amorphous InGaZnO4, O atom (bonded to 2 In and 1 Ga at 1.87 to 2.14 Å), defect-free, quenched sample 1 by HSE06 on r2SCAN geometries (remark: such values missed their lab check; a learned potential made the glass) -> oxygen-17 quadrupolar coupling C_Q 6.07 MHz